Calculated properties

According to HSE06-D3(BJ)//r2SCAN+rVV10, the etch step (*N)2(*NH)Si(NH2) + HF(g) + NH3(g) → (*N)2(*NH)SiF + NH3(g) + NH3(g) (HF replacing NH2, with NH3 as the proton's relay) on Si3N4 (amorphous, surface NH2: 4.3 nm⁻², surface NH: 4.3 nm⁻²) (Si site with initial Si-N bond lengths of 1.71, 1.71, 1.81 and 1.85 Å, cleavage of the 1.71 Å bond, 1.16 nm² surface cell) (remark: not checked against measurements; its edge-sharing tetrahedra may be unusually reactive; one patch of a glass that a learned potential made; one site of one small amorphous model; the surface is metastable, as it has a lower form) has a relative energy of the separated products (separated reactants = 0) of -0.86 eV, an adsorbed product complex energy with respect to the isolated reactants of -1.64 eV and an energy to remove the two co-adsorbed product molecules to the gas phase of 0.78 eV.
At the binary-encounter-Bethe (BEB) theory on G0W0 levels//ωB97X-D3(BJ) level, gaseous SnOI2 (name: diiodooxotin) (remark: not checked against measurements) shows a ⟨σ_ion v⟩ for Maxwellian electrons at kT_e = 2 eV of 6.2e-16 m³/s, a ⟨σ_ion v⟩ for Maxwellian electrons at kT_e = 3 eV of 4.9e-15 m³/s, a ⟨σ_ion v⟩ for Maxwellian electrons at kT_e = 5 eV of 2.9e-14 m³/s and a ⟨σ_ion v⟩ for Maxwellian electrons at kT_e = 10 eV of 1.3e-13 m³/s.
According to TASK on r2SCAN geometries, antimony-doped diamond (Fd-3m, 3.12% of C sites substituted, 5.5×10²¹ cm⁻³) (regularly spaced neutral dopants, constrained to the pristine r2SCAN cell, no SO coupling) (remark: not checked against measurements) has a no. of mobile electrons per dopant atom of 1.
At the HSE06 hybrid DFT level, O_i near the o-Hf0.5Zr0.5O2(100)/a-SiO2 interface (depth 1.2 Å in amorphous SiO2 measured from interface 1, bonds to 1 O and 1 Si in the +2 charge state and to 1 Hf and 1 Si in the -2 state) (remark: one site in one model; a metastable level; not converged with the cell's size; this method missed its lab check) shows a trap energy above the o-Hf0.5Zr0.5O2 valence band maximum, -1/-2 transition of 1.96 eV, a (-1/-2) CTL below the CBM of orthorhombic Hf0.5Zr0.5O2 of 3.61 eV, an ε(-1/-2) − E_VBM, a-SiO2 of 2.49 eV and a separation between the amorphous SiO2 conduction-band edge and the -1/-2 trap level, E_C − E_t of 4.98 eV.
At the r2SCAN on r2SCAN+rVV10 geometries level, the reaction Si-C + CH3OH → Si-OCH3 + H-C of one molecule with one Si-C bond in H-free amorphous silicon oxycarbide with 9 at.% C (Si42C10O64 model) (at a representative 1.93 Å Si–C bond, with the attacked Si coordinated by 2 O and 2 C, and the leaving C by 4 Si at 109°, 113° and 117° to that bond) (remark: barely checked against measurements; the glass is a bond-switching model; probably about 0.2 eV too low, to judge by coupled cluster on molecules) shows a TS energy (relative to the isolated molecule and bare glass) of 3.60 eV.
According to HSE06 hybrid DFT, a hafnium atom occupying an aluminum lattice site complexed with a chlorine atom occupying an oxygen lattice site in alpha-aluminum oxide in R-3c (charge +1, spin 1/2, about C1 symmetry, nucleus: Al with 6 O at 1.81 to 1.99 Å, 3.19 Å from the atom with the most spin) (remark: the isotropic part lacks core polarization) has a ²⁷Al Fermi contact coupling A_iso of 15.0 MHz and a b(²⁷Al) = (A_∥ − A_iso)/2 of 0.77 MHz.
At the PBE0-D3(BJ)//ωB97X-D3(BJ) level, the gas-phase ligand exchange Hf(N(CH3)2)3Cp + BH3 → HfH(N(CH3)2)2Cp + BH2N(CH3)2 (remark: not checked against measurements) shows an enthalpy change at 298 K from the separated reactants to the singlet activated complex of step 2 of 2 of -137.2 kJ/mol.
According to transition-state theory on HSE06-D3(BJ) on r2SCAN+rVV10 geometries, one F atom on suspended 1H-WS2 monolayer with a closest-spaced top–bottom pair of S vacancies (remark: not checked against measurements; bonds of the sheet break open; only between two bound sites, not for getting free; rough, by a factor of ten or more; no tunnelling) has a decimal logarithm of the 25 °C crossing rate in s⁻¹ over the through-sheet barrier from the as-landed state of -32.8 and a decimal logarithm of the 400 °C crossing rate in s⁻¹ over the through-sheet barrier from the as-landed state of -7.4.
At the RPBE//r2SCAN+rVV10 level, the ligand transfer F* + SiCl(CH3)3 → Cl* + SiF(CH3)3, which hands Cl to a top Sc atom (originally bonded to 5 F) on ScF3(100), fivefold site (simulation cell with a 1.62 nm² cross-section parallel to the surface) (remark: not checked against measurements) shows an energy of the deepest minimum found relative to the separated reactants of -0.62 eV and a reaction energy from the deepest bound state found to the separated products of 0.60 eV.
At the HSE06//r2SCAN+rVV10 level, a single ruthenium adatom on the silicon (100)-(2×1) surface with one hydrogen atom bonded to every dimer atom (remark: the same calculation in r2SCAN+rVV10 missed its lab check on barriers; the adatom is metastable, as it's lower once it enters or rearranges the surface; it may sink or react before it hops; it lies within the top layers, so is no ordinary adatom; functionals disagree on its spin) shows an activation energy for adatom hopping along the easiest direction of 0.964 eV and an adatom migration barrier for hopping in the second most favorable direction of 1.354 eV.
According to r2SCAN+rVV10, a Pca2_1 Hf0.5Zr0.5O2(001) ferroelectric capacitor with Si-terminated CoSi2(001) electrodes under short-circuit boundary conditions (8 cation planes thick, ordered alloy, fluorite-type CoSi2 strained to fit the film, abrupt single-domain model, polarization counted from cubic fluorite, with 1/2 O removed for each outermost cation at its top interface, polarized toward the top interface, planes counted from the interface that the polarization points away from) (remark: not checked against measurements; the electrode is strained by up to 5.1%) has a cation ⟨q_Bader⟩ in cation layer 1 of 2.58 e, a cation ⟨q_Bader⟩ in cation layer 2 of 2.67 e, a cation ⟨q_Bader⟩ in cation layer 3 of 2.67 e, a cation ⟨q_Bader⟩ in cation layer 4 of 2.67 e, a cation ⟨q_Bader⟩ in cation layer 5 of 2.67 e and a cation ⟨q_Bader⟩ in cation layer 6 of 2.67 e.
At the DD-PBE0 on HSE06 geometries level, a palladium atom occupying a zinc lattice site in wurtzite zinc(II) oxide (charge -1, spin 1/2, about Cs symmetry, nucleus: O with 4 Zn at 1.96 to 1.99 Å, 3.25 Å from the atom with the most spin) shows a ¹⁷O hyperfine coupling (A_xx + A_yy + A_zz)/3 of -5.48 MHz, a uniaxial hyperfine constant b of the oxygen-17 nucleus (A∥ = a + 2b) of -1.27 MHz, a ¹⁷O quadrupolar coupling constant C_Q of 0.28 MHz and a N↑ − N↓ in the atom's Voronoi cell of 0.008 electrons.